crystal; space group; system; theory; max. power factor/τ (T = 300 K) [×10¹⁰ W/(m K² s)]; max. power factor/τ (T = 600 K) [×10¹⁰ W/(m K² s)]; max. power factor/τ (T = 900 K) [×10¹⁰ W/(m K² s)]
Al1 In1 S3; Cmc21, orthorhombic; valence-band holes; r2SCAN + SOC; 22; 40; 54